{"compound": "RuTc3Sc2", "space_group": "P6_3/mmc", "method": "isotropic Eliashberg theory in r2SCAN", "superconducting transition temperature from isotropic Eliashberg theory [K]": 13.4}
{"compound": "VB3", "space_group": "R-3m", "system": "spin-orbit: if heavy", "method": "isotropic Eliashberg theory in r2SCAN", "superconducting transition temperature from isotropic Eliashberg theory [K]": 5.3}
{"compound": "ZrNb7", "space_group": "R-3m", "method": "isotropic Eliashberg theory in r2SCAN", "superconducting transition temperature from isotropic Eliashberg theory [K]": 20.2}
{"compound": "Zr6N5", "space_group": "P4/mmm", "method": "isotropic Eliashberg theory in r2SCAN", "superconducting transition temperature from isotropic Eliashberg theory [K]": 20.7}
{"compound": "Ti3B2N2", "space_group": "R-3m", "method": "isotropic Eliashberg theory in r2SCAN", "superconducting transition temperature from isotropic Eliashberg theory [K]": 2.5}
{"compound": "In3Te4", "space_group": "R-3m", "system": "spin-orbit: if heavy", "experimental value": "superconducting temperature = 1.25 K", "method": "Eliashberg theory (on r2SCAN's linear response, with PBEsol's spin-orbit correction)", "superconducting transition temperature from isotropic Eliashberg theory [K]": 0.9, "anisotropic Eliashberg Tc with the r2SCAN functional (incl. SOC correction, if any) [K]": 0.9, "λep": 0.61, "r2SCAN logarithmically averaged phonon energy ħω_log, with the spin-orbit coupling correction if any [meV]": 5.0, "Sommerfeld coefficient γ (r2SCAN, SOC-corrected where applicable) [mJ/(mol K²)]": 4.96, "clean-limit London penetration depth (r2SCAN, with any spin-orbit correction) [nm]": 82}
{"compound": "Pd2Li3H7", "space_group": "I4/mmm", "system": "spin-orbit: if heavy", "method": "isotropic Eliashberg theory in r2SCAN", "superconducting transition temperature from isotropic Eliashberg theory [K]": 1.2}
{"compound": "Cu3S4", "space_group": "Fd-3m", "system": "spin-orbit: if heavy", "method": "isotropic Eliashberg theory in r2SCAN", "superconducting transition temperature from isotropic Eliashberg theory [K]": 6.0}
{"compound": "Si2Te3", "space_group": "R-3m", "system": "spin-orbit: if heavy", "method": "Eliashberg theory (on r2SCAN's linear response, with PBEsol's spin-orbit correction)", "superconducting transition temperature from isotropic Eliashberg theory [K]": 4.6, "anisotropic Eliashberg Tc with the r2SCAN functional (incl. SOC correction, if any) [K]": 4.7, "λep": 0.85, "r2SCAN logarithmically averaged phonon energy ħω_log, with the spin-orbit coupling correction if any [meV]": 9.7, "Sommerfeld coefficient γ (r2SCAN, SOC-corrected where applicable) [mJ/(mol K²)]": 10.47, "clean-limit London penetration depth (r2SCAN, with any spin-orbit correction) [nm]": 69}
{"compound": "Zr4Nb4Ni", "space_group": "C2/m", "method": "isotropic Eliashberg theory in PBEsol", "superconducting transition temperature from isotropic Eliashberg theory [K]": 12.0}
{"compound": "Ti5Al2N8H2", "space_group": "P-3m1", "system": "spin-orbit: if heavy", "method": "isotropic Eliashberg theory in r2SCAN", "superconducting transition temperature from isotropic Eliashberg theory [K]": 16.9}
{"compound": "CoGe2", "space_group": "Fm-3m", "system": "spin-orbit: if heavy", "method": "isotropic Eliashberg theory in r2SCAN", "superconducting transition temperature from isotropic Eliashberg theory [K]": 1.9}